Ca₃SrO₄ (Cmmm) / MACE-MPA-0 (machine-learned potential) (remark: without LO-TO splitting) / top optical phonon 461 cm-1
Mo2WRu3Ni6 (C2/m), -3.6% biaxial strain in the (001) plane, other dimensions held / r2SCAN (remark: without LO-TO splitting) / top optical phonon 312 cm-1
ScAgTe₂ (P-42₁m) / LDA (remark: without LO-TO splitting) / top optical phonon 206 cm-1
BeO (P6₃/m), at 1.5 GPa / r2SCAN (remark: without LO-TO splitting) / top optical phonon 1067 cm-1; vs measured: BeO (bromellite, P63mc) at ambient pressure: highest zone-centre phonon 1097 cm⁻¹ (Raman)